{"formula": "LaSe", "sg": "Fm-3m", "case": "on the lattice of LaTe", "xc": "PET-MAD-S 1.6 (machine-learned potential)", "longitudinal wave velocity of the polycrystalline aggregate [km s⁻¹]": 2.987, "transverse sound velocity v_t of the polycrystalline aggregate [km s⁻¹]": 1.405, "elastic Debye temperature θ_D [K]": 145.9, "measured": "unstrained LaSe (NaCl type, Fm-3m): Debye temperature 231 K (calorimetric, from specific heat at helium temperatures)"}
{"formula": "Cr1 Hf3 N4", "sg": "Pm3̄m, #221", "xc": "SevenNet-l3i5 (machine-learned potential)", "longitudinal wave velocity of the polycrystalline aggregate [km s⁻¹]": 5.522, "transverse sound velocity v_t of the polycrystalline aggregate [km s⁻¹]": 2.814, "elastic Debye temperature θ_D [K]": 420.0}
{"formula": "wurtzite aluminum arsenide", "sg": "P6₃mc, #186", "xc": "PBE+D3(BJ)", "longitudinal wave velocity of the polycrystalline aggregate [km s⁻¹]": 5.810, "transverse sound velocity v_t of the polycrystalline aggregate [km s⁻¹]": 3.271, "elastic Debye temperature θ_D [K]": 382.0, "measured": "AlAs (F-43m): longitudinal speed of sound 5.7 km/s (approximate, derived from GaAs/AlAs superlattice line frequencies with elastic model, along growth axis, Raman folded acoustic phonons); AlAs (sphalerite, F-43m): Debye temperature 417 K"}
{"formula": "spinel Lu₂CdS₄", "xc": "PBEsol", "longitudinal wave velocity of the polycrystalline aggregate [km s⁻¹]": 4.217, "transverse sound velocity v_t of the polycrystalline aggregate [km s⁻¹]": 2.026, "elastic Debye temperature θ_D [K]": 236.9}
{"formula": "Co3 Mn1", "sg": "Pm3̄m, #221", "xc": "MEAM (force field)", "longitudinal wave velocity of the polycrystalline aggregate [km s⁻¹]": 5.778, "transverse sound velocity v_t of the polycrystalline aggregate [km s⁻¹]": 2.916, "elastic Debye temperature θ_D [K]": 435.5}
{"formula": "CaF2-type nickel disilicide", "xc": "GFN1-xTB (tight binding)", "longitudinal wave velocity of the polycrystalline aggregate [km s⁻¹]": 5.004, "transverse sound velocity v_t of the polycrystalline aggregate [km s⁻¹]": 1.262, "elastic Debye temperature θ_D [K]": 174.0}
{"formula": "Al6 As1 P2 Sb3", "sg": "Pmm2, #25", "xc": "PBEsol", "longitudinal wave velocity of the polycrystalline aggregate [km s⁻¹]": 5.503, "transverse sound velocity v_t of the polycrystalline aggregate [km s⁻¹]": 3.057, "elastic Debye temperature θ_D [K]": 347.0}
{"formula": "Sr4SeS3", "sg": "Pm-3m", "xc": "MACE-MPA-0 (machine-learned potential)", "longitudinal wave velocity of the polycrystalline aggregate [km s⁻¹]": 4.786, "transverse sound velocity v_t of the polycrystalline aggregate [km s⁻¹]": 2.855, "elastic Debye temperature θ_D [K]": 307.1}